Calculated properties

Ba3LaPt2O9 (space group C2/c, #15), (110) face, outermost layer BaO (out of BaPtO), subsurface Ba (out of BaPt), O, 2 O, Pt (out of BaPt), Pt (out of BaPtO) and 2 O by DFT-r2SCAN → surface formation energy 1.15 J/m2
ordered CdTe0.2S0.8 (space group I-4m2, #119), (100) face, outermost layer Cd5TeS4, subsurface Cd5TeS4 by r²SCAN+rVV10 → surface formation energy 0.50 J/m2
MgCdZn2S4 (space group I-42m, #121), (102) face, outermost layer MgCdZn2S4, subsurface MgCdZn2S4 by DFT-r2SCAN → surface formation energy 0.54 J/m2
BaNiS2 (space group P4/nmm, #129), (110) face, outermost layer half a plane of S, subsurface BaNiS by DFT-r2SCAN → surface formation energy 0.49 J/m2
NbVF6 (space group P-1, #2), (110) face, outermost layer F, subsurface F and F by r²SCAN+U → surface formation energy 0.43 J/m2
barite-type BaCrO4, (100) face, outermost layer BaO, subsurface O by DFT-r2SCAN → surface formation energy 0.56 J/m2
BaAgSeF (space group P4/nmm, #129), (100) face, outermost layer BaAgSeF, subsurface BaAgSeF by DFT-r2SCAN → surface formation energy 0.64 J/m2
BiIn2S4 (space group P4/nnc, #126), (100) face, outermost layer 2 S, subsurface BiIn2 by r²SCAN+rVV10 → surface formation energy 0.38 J/m2